DFT results

At the ωB97M-V without VV10//ωB97X-D3(BJ) level, gaseous POCl2 (name: dichlorooxophosphorus) (remark: not checked against measurements) shows a mean static electronic polarizability of 8.47 Å³.
According to transition-state theory on rev-vdW-DF2//r2SCAN+rVV10, the reaction MoCl5 → MoCl5* (between the inhibitors) at a full inhibitor layer of bis(dimethylamino)dimethylsilane (bound by SiMe2(NMe2)2 + H* → SiC4H12N* + C2H7N; 1.8 per nm²) on a-Al2O3 (7.2 OH/nm²) (A = 1.11 nm², P = 10 Pa) (remark: not checked against measurements; from a constrained structure, not a true saddle; one patch of a glass that a learned potential made; the product can fall back, so it assumes a further step that takes 1 s; the slab has a lower form; the top may be a constrained point on the way into the layer; with estimated vibrations) has a log10 of the net rate per site in s⁻¹, ignoring competing reactions (250 °C) of -2.5, a log10 of the net rate per site in s⁻¹, ignoring competing reactions (400 °C) of -5.4 and a log10 of the net rate per site in s⁻¹, ignoring competing reactions (550 °C) of -7.2.
At the r2SCAN+rVV10 level, the reaction N(g) → N(surface) on N-covered RuAl(110) at a coverage of 4.0 N atoms/nm², starting from the clean surface (lateral cell area of 1.00 nm²) (remark: this method missed its lab check; r2SCAN+rVV10's magnetism here may be an artefact) shows a mean reaction energy (from zero up to this coverage) of -5.71 eV.
According to B3LYP-D4/C-PCM, the second TS of hydrolytic Ge–Si bond scission by H2O in aqueous GeH3-SiH3 (a molecular model of SiGe) (3 further explicit waters, in pure water, direct path with no adduct; at this point: 2 H transfers) has a Ge-Si distance (bond to the leaving group) of 4.205 Å and a magnitude of the imaginary frequency of 973 cm-1.
At the HSE06 level, Mo replacing Ca (MoCa) in α-CaF2 (remark: this charge state isn't settled) shows a distance from the Mo atom to its nearest neighbour, F (charge -3) of 2.59 Å and a displacement of the Mo atom from the lattice site (charge -3) of 0.55 Å.
According to r2SCAN, Ti at the (11-21)[1-100] symmetric tilt grain boundary in hcp Ru (substituting for Ru, 4.77 solute atoms per nm²) has a shortest Ti-Ru distance of 2.47 Å, a Bader charge of the Ti solute of 1.44 e and an expansion normal to the boundary, relative to the clean one of 0.01 Å.
At the r2SCAN on r2SCAN+rVV10 geometries level, the adsorbed product of the step N-H* + SiH2(NHtBu)2 → N-SiH2(NHtBu)* + tBuNH2 on β-Si3N4(0001) with 6.0 NH2 and 6.0 NH per nm² (coverage 0.67 per nm²) (remark: the product may have lower forms) shows a shift of the vacuum level by the adsorbate (relative to the adsorbate-free surface) of 0.13 eV.
According to r2SCAN ΔSCF, an In atom (neighbours O at 2.04, 2.13, 2.19 and 2.38 Å; H at 1.73 Å; nearest metal Zn at 3.15 Å; 1.73 Å from the defect) at interstitial H (charge -1; as H on metal; nearest metals In at 1.7 Å, In at 2.2 Å, Zn at 2.3 Å, Zn at 3.4 Å and In at 3.5 Å) in amorphous multicomponent oxide with In, Ga and Zn cations in a mole ratio of 10:1:1 (remark: not checked against measurements; a learned potential made the glass; usually not the lowest form at this charge; includes a lasting rearrangement of the glass; without the cell's charged background, about 0.2 eV higher per unit of positive charge) has a core-level In 3d binding-energy shift (relative to its element's mean in the defect-free film) of 0.20 eV.
According to transition-state theory on r2SCAN+rVV10, (dimethylamino)trimethylsilane adsorbed on Cu2O(100) with 5.6 bridging OH per 100 Å² (model for the native oxide on copper) (A = 1.43 nm², P = 10 Pa) (remark: not checked against measurements) has a log10 of the equilibrium fractional coverage by the intact molecule, ignoring reactions (250 °C) of -4.9.
At the r2SCAN level, vacancy-compensated Zn-doped wurtzite Al0.67Sc0.33N (Zn on 6.25% of cation sites, vacancies on 2.08% of N sites) (zero pressure, one Al29Sc16Zn3N47 SQS, single-domain state) (remark: not checked against measurements) shows a piezoelectric constant e33 of 2.42 C/m², a piezoelectric constant e31 of -0.64 C/m², a piezoelectric constant e15 of -0.25 C/m² and a piezoelectric constant e31,f of a clamped film of -2.13 C/m².
According to r2SCAN + spin-orbit coupling + Boltzmann transport with a constant mean free path, NiHg4 [Im-3m] (r2SCAN structure) (remark: the same calculation in r2SCAN missed its lab check) has an ordinary weak-field Hall coefficient at 295 K (negative if electron-like) of 6.79 ×10⁻¹⁰ m³/C.
According to ωB97M-V//ωB97X-D3(BJ), GeH3⁻ formation through loss of neutral SH in DEA to gaseous GeH3(SH) (remark: not checked against measurements) has a thermochemical threshold energy at 0 K of 1.65 eV.
According to rev-vdW-DF2, SiBrI adspecies on the Si termination of NbSi2(10-12) (remark: some starts fell apart, so it may be short-lived) has a shortest bond from adsorbate Si to surface Si of 2.41 Å, a shortest bond from adsorbate Si to surface Nb of 2.52 Å, a shortest bond from adsorbate I to surface Nb of 3.01 Å, a Br-Si bond length within the adsorbate of 2.26 Å and a Si-I bond length within the adsorbate of 2.66 Å.
At the LAK on r2SCAN geometries level, an O atom (bonded to 2 In and 2 Zn; 3.75 Å from the defect) at an O vacancy (charge 0; the missing O was bonded to 2 In, 1 Ga and 1 Zn; nearest metals In at 1.6 Å, In at 2.0 Å, Zn at 2.5 Å, Ga at 2.8 Å and Zn at 3.6 Å) in amorphous multicomponent oxide with In, Ga and Zn cations in a mole ratio of 5:1:3 (remark: such values missed their lab check; a learned potential made the glass) shows a quadrupole coupling C_Q of ¹⁷O of -2.12 MHz.
At the transition-state theory on rev-vdW-DF2//r2SCAN+rVV10 (no better than guessing on published processes) level, the initial uptake of bis(ethylcyclopentadienyl)ruthenium after the inhibitor diethyl sulfide (100 Pa; a full layer wherever it stays) on bare Ru(0001) vs. methylated a-SiO2 as a SiOCH model (2.8 nm⁻² Si-CH3, 1.4 nm⁻² OH) (precursor partial pressure 10 Pa) (remark: this method missed its lab check on sticking probabilities; first steps on ideal surfaces, not a film's selectivity; one patch of a glass that a learned potential made; the slab may have a lower form; this approach missed its lab check on selectivity; uptake on Ru(0001) is rough; uptake on SiOCH may be too high) shows a log10 of the uptake rate on Ru(0001) over that on SiOCH (250 °C) of 6.1 and a log10 of the uptake rate on Ru(0001) over that on SiOCH (350 °C) of 4.4.
According to r2SCAN + transition-state theory with a kT/h prefactor, an N DB with two Si back bonds near the Si3N4/GaN interfaces on the polar faces (1.8 Å into the amorphous Si3N4 from interface 2, the N face, (000-1), of GaN against Si3N4, total charge +1, reaction: among the atoms of N-H + H on an anion, a step that breaks N-H, N-Si and N-H and forms N-H, N-Si and N-H) (remark: one path at one site in one model; a more direct path may be much lower; more than one step, with one saddle converged; not checked against measurements) has a log10 of the zero-point-corrected forward rate per second (at 125 °C) of -5.9, a log10 of the zero-point-corrected forward rate per second (at 400 °C) of 2.0, a log10 of the zero-point-corrected reverse rate per second (at 125 °C) of -18.4 and a log10 of the zero-point-corrected reverse rate per second (at 400 °C) of -5.4.
At the HSE06 level, Ba7Al13 [P-3m1] (r2SCAN structure) shows a ballistic conductance per area (across the (0001) plane) of 0.100 ×10¹⁵ S/m², a ballistic conductance per area (across the (10-10) plane) of 0.253 ×10¹⁵ S/m², a ballistic conductance per area (across the (11-20) plane) of 0.249 ×10¹⁵ S/m² and a ballistic conductance per area (across the (10-11) plane) of 0.247 ×10¹⁵ S/m².
According to scalar-relativistic MP2, an isolated neutral Fe–Cu atom pair (lowest state identified, spin-unrestricted SCF) (remark: unlike r2SCAN's) has a net number of unpaired spins (0.5 Å apart) of 3, a net number of unpaired spins (1.1 Å apart) of 1, a net number of unpaired spins (1.3 Å apart) of 3, a net number of unpaired spins (1.6 Å apart) of 3, a net number of unpaired spins (1.8 Å apart) of 3 and a net number of unpaired spins (2 Å apart) of 3.
At the r2SCAN level, Ti replacing Si paired with the C self-interstitial (Ti_Si–C_i) in 4H-SiC [P63mc, No. 186] (4H polytype, charge 0, Cs symmetry, atom: the defect's C, with 1 C, 1 Si and 1 Ti as neighbours) shows a single-atom (Einstein) wavenumber (stiffest axis, with all other atoms held) of 1255 cm-1, a single-atom (Einstein) wavenumber (middle axis, with all other atoms held) of 694 cm-1 and a single-atom (Einstein) wavenumber (softest axis, with all other atoms held) of 446 cm-1.
At the r2SCAN+rVV10 level, the band of the symmetric B-H stretch of BH3 bonded to Si (one mode per cell) at the reacting site after the step B2H6(g) → BH3* + BH3(g) (at an adatom and the nearest rest atom (bare Si and bare Si)) on clean Si(111)-2×2 with adatoms (1.5 nm² cell) (remark: the product may have lower forms) shows a harmonic wavenumber of 2378 cm-1, an anharmonic wavenumber (Morse estimate) of 2271 cm-1 and a harmonic wavenumber with D in place of H of 1695 cm-1.
At the optB88-vdW//r2SCAN+rVV10 level, the reaction MoCl5 → MoCl4* + Cl* at a full inhibitor layer of p-toluidine (bound by toluidine → C7H8N* + ½ H2; 2.0 per nm²) on clean Mo(110) (lateral cell area: 1.54 nm²) (remark: not checked against measurements; the inhibitors move aside, over an unknown barrier) shows a reaction energy (from the separated reactants to the adsorbed products) of -2.51 eV.
At the PBE0-D3(BJ)//ωB97X-D3(BJ) level, the gas-phase dissociative electron attachment e⁻ + AuMe2(PMe3) → AuMe(PMe3) + CH3⁻ (remark: not checked against measurements) shows a thermochemical threshold energy at 0 K of 0.31 eV.
At the harmonic transition-state theory on optB88-vdW//rev-vdW-DF2 level, the reaction SiI2N(CH3)2* → SiIN(CH3)2* + I* on Si-terminated C49-TiSi2(021) (axes a < c < b) (remark: the same calculation in rev-vdW-DF2 missed its lab check on barriers) shows a log10 of the forward rate constant in s⁻¹ (200 °C) of 10.7, a log10 of the forward rate constant in s⁻¹ (300 °C) of 11.0, a log10 of the forward rate constant in s⁻¹ (400 °C) of 11.3 and a log10 of the backward rate constant in s⁻¹ (300 °C, per site at unit coverages) of 4.9.
At the HSE06 on r2SCAN geometries level, an O atom (bonded to 2 In, 1 Ga and 1 Zn; 3.41 Å from the defect) at interstitial H (charge -1; as a hydroxyl; nearest metals Ga at 2.4 Å, Zn at 2.5 Å, Zn at 2.5 Å, Ga at 2.8 Å and In at 3.0 Å) in amorphous In-Ga-Zn oxide (In:Ga:Zn = 1:4:1) (remark: such values missed their lab check; a learned potential made the glass; it may ionize in a larger cell; metals trap two of the electrons, and in HSE06 such forms are almost never as stable as charge +1) shows a quadrupole coupling C_Q of ¹⁷O of 2.04 MHz.
At the PBE0-D3(BJ) level, the gas-phase reaction SiI(CH3)3 → Si(CH2)(CH3)2 + HI (remark: not checked against measurements) shows a reaction enthalpy at 298 K of 318.2 kJ/mol and a reaction entropy at 298 K and 1 bar of 150 J/(mol K).
At the ωB97X-D3(BJ) level, gaseous RhHCl2 (name: dichlorohydridorhodium) (remark: a ground state's spin is unsure) shows a Hirshfeld charge on the Rh atom of 0.44 e, a Hirshfeld charge on the H atom of 0.01 e, a Hirshfeld charge on each Cl atom of -0.23 e, a Hirshfeld spin population on the Rh atom of 1.56, a Hirshfeld spin population on the H atom of -0.02 and a Hirshfeld spin population on each Cl atom of 0.22.
According to r2SCAN with a full core hole, an O atom (neighbours Ga at 1.86 Å (which has 4 O), Zn at 1.94 Å (4 O), Zn at 2.06 Å (4 O), Zn at 2.09 Å (5 O); 2.32 Å from the defect) at an O vacancy (charge +2; the missing O was bonded to 1 In and 3 Zn; nearest metals Zn at 2.1 Å, In at 2.2 Å, Zn at 2.7 Å, Zn at 2.8 Å and Ga at 3.3 Å) in amorphous InGaZnO4 of low density (5.53 g/cm³) (1 eV broadening, energy scale calibrated to ZnO's measured peak) (remark: not checked against measurements; a learned potential made the glass) has a peak cross-section of the O K-edge absorption (1st of 2 peaks) of 1.25 Mb and a peak cross-section of the O K-edge absorption (2nd of 2 peaks) of 0.51 Mb.
At the one-shot HSE06 on r2SCAN+rVV10 orbitals and geometries level, a t-ZrO2 (001) slab in vacuum (P42/nmc, 4 cation layers) (orientation given in the axes of a 3.6 × 3.6 × 5.2 Å cell, both faces clean) (remark: not checked against measurements; the k-mesh can miss a band edge) shows an electron affinity (from the bulk band edge, mean of both faces) of 2.91 eV.
According to r2SCAN+rVV10//rev-vdW-DF2, the reaction Al(C2H5)2I* → Al(C2H5)I* + C2H5* on Al/Sc-terminated Al3Sc(111) (remark: the same calculation in rev-vdW-DF2 missed its lab check; an adsorbate has partly split) has an activation barrier from the adsorbed reactant of 0.69 eV.
According to r2SCAN, Cu migration by the vacancy mechanism in fcc Ir [Fm-3m] (path: the lowest for long-range travel, on Ir's site, paired with a vacancy of Ir) has a migration barrier of 2.30 eV.
According to ωB97X-D3(BJ), an intermediate in the gas-phase ligand-exchange reaction MoO2Cl2 + BH3 → MoH(O)2Cl + BH2Cl (singlet, whose only reacting bonds are the old Mo-Cl and the new Mo-H, off the path) has an entropy at 298 K and 1 bar relative to the separated reactants of -129.9 J/(mol K), a O-B distance (additional bond between the two reactants) of 1.36 Å, a O-B Mayer bond order (additional bond between the two reactants) of 1.12 and a total Hirshfeld charge on the first reactant's atoms of -0.08 e.
According to B2GP-PLYP-D3(BJ)//ωB97X-D3(BJ), the gas-phase ion-pair formation e⁻ + HfCl4(SMe2) → HfCl3(SMe2)⁺ + Cl⁻ + e⁻ (remark: not checked against measurements) has a thermochemical threshold energy at 0 K of 7.36 eV.